Simulation summary

Calculations on a two-dimensional crystal of monoclinic HfSe2Te2Zr (space group Pm, no. 6) (1 layer) with HSE06+D3(BJ) yield a calculated band gap of 0.37 eV.

With PBEsol, we obtain for the W_Zn defect in LiNbO3-type O3SnZn (space group R3c, no. 161) (1 in 8) (remark: doubtful: the moment doesn't fit the electron count, so bands are partly filled on this k-mesh) a total spin moment ms of the cell of 2.433 Bohr magnetons and a largest local spin magnetic moment μ_spin of 1.059 Bohr magnetons.